Simulation summary

Task: estimate the DD-RSH-CAM result for a Zn_{i} center in 2H-MoS2 (remark: a lower state may be missing; this method missed its lab check).
Answer: transition level above valence band (+2/+1) 0.58 eV, transition level below conduction band (+2/+1) 0.89 eV, transition level above valence band (+1/0) 0.89 eV and transition level below conduction band (+1/0) 0.58 eV